DFT (r2SCAN) predicts that Sc2GeSe (space group #194) (same cell size and shape as Sc2GeTe) has a mean density of states in a window of roughly ±0.2 eV centred on EF of 0.131 states/eV per atom. HSE06+D3(BJ) predicts that PbZnBr2I2 (space group C2/m) (remark: doubtful) has a me* of 0.60 m0. DFT (LDA) predicts that In2CuAgTe4 (space group #121) (-2% (001) biaxial strain) has a strain energy of 4.136 meV/atom and a mean in-plane stress (negative in compression) of -1.106 GPa. DFT (r2SCAN) predicts that geikielite (TiMgO3) ([1-100] axis strained by -3.6%, remaining dimensions unchanged) has a static k value of 16. Measurements on unstrained TiMgO3 (R-3) find a static permittivity of 17.5 (298 K). TM predicts that VGaF6 (space group R-3) (+0.75% biaxial strain in the (0001) plane) has a magnetic moment of 0.2 μB per atom. DFT (r2SCAN) predicts that In2BaSe4 (space group #97) has a mh* (harmonic average over directions) of 0.949 m0 and a frequency of the highest optical mode at Γ in the computed cell of 240.9 cm-1. DFT (PBEsol) gives CdZn5S4Se2 (space group P3m1) (remark: doubtful) a mean high-frequency relative permittivity of 6.687 and a static refractive index n(0) averaged over directions of 2.586. DFT (r2SCAN) predicts that SiGe (space group #187) (+0.5% (0001) biaxial strain) has a cell parameter a of 3.925 Å, a c lattice constant of 6.444 Å, a mass per unit volume of 3.890 g/cm3, a mean nearest-neighbour distance of 2.385 Å, a smallest first-neighbour distance of germanium of 2.405 Å and a distance from Ge to its farthest first-shell neighbor of 2.469 Å. r²SCAN+rVV10 gives CdRb2Br4 (space group #139) (remark: doubtful: it includes the strain energy of another functional's geometry) a formation energy per atom of -1.8 eV/atom. DFT (PBEsol) gives CsSbO2 (space group C2/c) a calculated bandgap energy of 2.4 eV. SCAN gives ZnFr4P2 (space group #166) a me* of 0.23 m0. DFT (r2SCAN) gives L12 AgPt3 (+0.8% (001) biaxial strain) a ⟨vF⟩ of 4.353 10⁵ m/s, a strain energy of 1.237 meV/atom and a mean in-plane stress (negative in compression) of 1.443 GPa. r²SCAN+D3(BJ)-ATM+SOC gives Sn2ZrSe6 (space group #12) a formation energy per atom of -0.8 eV/atom. PET-OMAD-S+D3(BJ) (machine-learned potential) gives YTeI (space group Pmmn) a formation energy per atom of -1.6 eV/atom. hybrid DFT (HSE06) gives Sn2CdBeAs4 (space group #82) a formation energy per atom of -0.2 eV/atom. DFT (LDA) predicts that Al7AgCa2 (space group #99) has a mean density of states in a window of roughly ±0.2 eV centred on EF of 0.223 states/eV per atom.